DFT results

compound  space group  system  theory  result
ZrTiFeAl3  R3m  -  LDA+SOC  electronic density of states near the Fermi level (within about 0.4 eV) 1.092 states/eV per atom; maximum site-projected spin moment 0.930 μB; largest single-atom μ_orb (magnitude) 0.040 μB
HgNa2Te2  I4/mmm, no. 139  -  r2SCAN+D3(BJ)  computed direct gap Eg,dir 1.636 eV
Mg4S2SeTe  Cm, no. 8  -  DFT-HSE06  average volume per atom 26.1 Å³/atom
Mg2CdO3  Cmcm  on the lattice of Mg2ZnO3  DFT-PBEsol  computed E_gap 1.34 eV
MnAlSn  Pnma  -1.6% biaxial strain in the (001) plane  DFT-r2SCAN  computed E_gap 0.69 eV
Cd3MgTe4  I-42m, no. 121  -  DFT-r2SCAN  single-crystal elastic constant C33 50.97 GPa; single-crystal elastic constant C44 19.59 GPa; Hill-averaged Poisson ratio 0.344; speed of sound (longitudinal, polycrystalline) 3.356 km/s; S-wave velocity of the polycrystalline material 1.638 km/s; θD from elastic constants 167.7 K
WMoLiCs3O8  P3m1, no. 156  -  DFT-r2SCAN  lowest optical phonon frequency at Γ (imaginary shown as negative) 31.08 1/cm
HgMgTe2  P-4m2, no. 115  -  PET-OMat-S (machine-learned potential)  average volume per atom 35.6 Å³/atom
PtNbSe4  P2/m  on the lattice of ZrNbSe4  r2SCAN+D3(BJ)  electronic density of states near the Fermi level (within about 0.2 eV) 0.540 states/eV per atom
Cu3K2CsAs2  R-3m, no. 166  -  DFT-HSE06  computed E_gap 1.99 eV
CdInGaSe2Te2  C2  at 4 GPa  DFT-r2SCAN  lowest optical phonon frequency at Γ (imaginary shown as negative) 48.71 1/cm; direction-averaged optical dielectric constant 7.903; long-wavelength index of refraction (isotropic average) 2.811
Rb2AgInCl6 double perovskite  Fm-3m  -  DFT-r2SCAN  crystal density 3.566 g/cm^3; average distance from each atom to its closest neighbor 2.772 Å; unit-cell edge length a 10.41 Å; average In-site bond length (6 nearest neighbors) 2.525 Å
Ag2SrSe2  P-3m1, no. 164  -  PET-OMAD-S (machine-learned potential)  lowest optical phonon frequency at Γ (imaginary shown as negative) 49.77 1/cm
Ga2InP3  I-4m2, no. 119  +3% isotropic strain within the (001) plane  DFT-PBEsol  average volume per atom 22.4 Å³/atom
CdZnLi2Rb2Se4  C222, no. 21  -  SCAN+rVV10  average volume per atom 25.0 Å³/atom
Zn3HgS2Te2  R3m, no. 160  -  PET-OMAD-S+D3(BJ) (machine-learned potential)  isotropic shear modulus μ (Hill approximation) 20.01 GPa; polycrystalline Young's modulus (Hill) 53.98 GPa; single-crystal elastic constant C11 85.06 GPa; single-crystal elastic constant C12 41.83 GPa; single-crystal elastic constant C13 42.11 GPa; single-crystal elastic constant C33 118.6 GPa